Calculated properties

According to r2SCAN, an In atom (bonded to 6 O; 2.63 Å from the defect) at interstitial H (charge +1; as a hydroxyl; nearest metals Ga at 2.4 Å, In at 2.6 Å, Ga at 2.7 Å, In at 2.7 Å and Ga at 2.8 Å) in In-Ga-O in the amorphous phase (In:Ga at. ratio 2:1) (remark: such values missed their lab check, which had only other elements; a learned potential made the glass) has a C_Q (e²qQ/h) of ¹¹⁵In of 177 MHz and an asymmetry parameter η of the electric field gradient tensor of 0.43.
At the HSE06 on r²SCAN geometries level, an In atom (bonded to 5 O and 1 H; to 5 O without the defect; 2.08 Å from the defect) at interstitial H (charge -1; as H on metal; nearest metals Zn at 1.9 Å, Ga at 2.0 Å, In at 2.1 Å, In at 3.1 Å and In at 3.1 Å) in a-InGaZnO (In:Ga:Zn = 10:1:1) (remark: such values missed their lab check, which had only other elements; a learned potential made the glass; usually not the lowest form at this charge; the sign means little, as η is near 1) shows a C_Q (e²qQ/h) of ¹¹⁵In of -124 MHz.
At the LAK on r²SCAN geometries level, an In atom (bonded to 6 O; 3.91 Å from the defect) at an O vacancy (charge +2; the missing O was bonded to 2 In and 2 Zn; nearest metals In at 2.4 Å, In at 2.4 Å, Zn at 2.6 Å, Zn at 3.4 Å and Zn at 3.5 Å) in a-InGaZnO (In:Ga:Zn = 2:1:3) (remark: such values missed their lab check, which had only other elements; a learned potential made the glass) shows a C_Q (e²qQ/h) of ¹¹⁵In of 163 MHz.
At the HSE06 on r²SCAN geometries level, an In atom (bonded to 5 O at 2.02 to 2.26 Å) in In-Ga-O in the amorphous phase (In:Ga at. ratio 3:1) (melt-quench model no. 6, without defects) (remark: such values missed their lab check, which had only other elements; a learned potential made the glass) shows a C_Q (e²qQ/h) of ¹¹⁵In of -394 MHz.